formula & space group & case & functional & result \\
\hline
CoO2 & - & sheet, +3.2% uniaxial strain in its plane, at right angles to a shortest lattice vector & LDA & work function 7.9 eV \\
HfMoO$_5$ & C2, No. 5 & at 4 GPa & GGA-PBEsol & largest O–ligand distance in the first coordination shell 2.153 angstrom; relative change in volume ΔV/V$_0$ -3.449 % \\
rock-salt VH & Fm-3m & - & GGA-PBEsol & density of states at the Fermi level 0.796 states/eV per atom; average band velocity magnitude at E$_F$ 3.034 10⁵ m/s \\
Sr$_5$Ge$_3$H & I4/mcm, No. 140 & - & PBE+D3(BJ) & formation energy per atom -0.6 eV per atom \\